{"formula": "Pca2_1 ZrO2(001) ferroelectric capacitor with RhAl(110) top and bottom electrodes in short circuit", "case": "8-cation-layer film, RhAl (CsCl structure) strained to the film lattice, abrupt monodomain model, polarization referenced to the cubic fluorite phase and pointing from the first layer to the last", "xc": "r2SCAN+rVV10", "remark": "not checked against measurements", "average Bader charge of the cations in cation plane 1 [e]": 2.56, "average Bader charge of the cations in cation plane 2 [e]": 2.68, "average Bader charge of the cations in cation plane 3 [e]": 2.68, "average Bader charge of the cations in cation plane 4 [e]": 2.68, "average Bader charge of the cations in cation plane 5 [e]": 2.68, "average Bader charge of the cations in cation plane 6 [e]": 2.68}